## NaMg5Ni2O8 in R-3m
r2SCAN+U results
volume: 9.5 Å³/atom

## Ga2RuO6 in P21/c
DFT-r2SCAN results
volume: 11.3 Å³/atom

## Eu1 S6 Ta2 in P-1
DFT-r2SCAN results
volume: 23.5 Å³/atom

## CuZr2O5 in P21/c
DFT-r2SCAN results
volume: 11.4 Å³/atom

## Ge1 Pd1 S6 Sb2 in C2/m
r2SCAN+rVV10 results
volume: 25.1 Å³/atom

## PtWSe3 in P21
r2SCAN+rVV10 results
volume: 22.3 Å³/atom

## BaCaSi in Pnma
r2SCAN+rVV10 results
volume: 32.6 Å³/atom

## Be5 Ca1 P4 in P6_3mc
DFT-r2SCAN results
volume: 14.7 Å³/atom

## Cs4Cu5Al3F24 in C2/m
r2SCAN+U results
volume: 14.5 Å³/atom

## C1 Ca1 V1 in C2/m
DFT-r2SCAN results
volume: 16.5 Å³/atom

## Li3 O2 in P6_3/mmc
DFT-r2SCAN results
volume: 9.3 Å³/atom

## Cu5 Nb1 O4 in P4/n, NM calculation
DFT-r2SCAN results
volume: 13.2 Å³/atom

## SrNbWO6 in P42/mmc
DFT-r2SCAN results
volume: 13.4 Å³/atom

## Mg5B2 in C2/c
DFT-r2SCAN results
volume: 16.2 Å³/atom

## Ga2 Si1 Te5 in P2_1
r2SCAN+rVV10 results
volume: 31.4 Å³/atom

## Ni1 O2 Zn1 in R-3m
r2SCAN+U results
volume: 9.4 Å³/atom

## Au1 Cu1 Ge1 Se3 in P-1
r2SCAN+rVV10 results
volume: 23.9 Å³/atom

## SrAg5Bi3 in P1
DFT-r2SCAN results
volume: 26.0 Å³/atom

## Mg3 O5 Zr1 in Cmcm
DFT-r2SCAN results
volume: 10.0 Å³/atom

## Bi4 O5 S1 in P1
r2SCAN+rVV10 results
volume: 17.5 Å³/atom

## Gd3 O4 in P-31m
DFT-r2SCAN results
volume: 15.6 Å³/atom

## GeSe3S in Pmmn
r2SCAN+rVV10 results
volume: 24.4 Å³/atom

## Ba2AgTaO5 in Cmmm
DFT-r2SCAN results
volume: 16.2 Å³/atom

## Au2 Sn1 in Cm, NM calculation
DFT-r2SCAN results
volume: 21.6 Å³/atom